At the r²SCAN level, WFeSi (tungsten iron silicide) in F-43m, No. 216 shows a computed band gap of 0.17 eV.
According to GW (G0W0 from r²SCAN), Hf2N2Te in C2/c (start: r²SCAN) has a computed band gap of 2.33 eV.
At the HSE06 level, KRu<sub>11</sub>O<sub>44</sub>(BrO<sub>3</sub>) in P1, No. 1 shows a computed band gap of 1.21 eV.
At the r²SCAN+D4 level, Ta3S in P4/nmm shows a computed band gap of 0.00 eV.
According to HSE06, Cl₆Mg₂Ru in C2/m, No. 12 has a computed band gap of 3.67 eV.
At the r²SCAN+rVV10 level, Mg2SnP2 in P-3m1 shows a computed band gap of 0.42 eV.
According to HSE06, BaSr<sub>2</sub>Mg<sub>2</sub>Cu<sub>2</sub>P<sub>4</sub> in P-3, No. 147 has a computed band gap of 1.01 eV.
At the r²SCAN level, Mg5Nb4O15 in P-3 shows a computed band gap of 3.79 eV.